First-principles data

formula	symmetry	case	theory	E_g (RPBE) [eV]	experimental value
AlP (aluminum phosphide)	No. 136	compare: structure	RPBE	1.85	AlP (zincblende, F-43m): band gap 2.45 eV (298 K, indirect)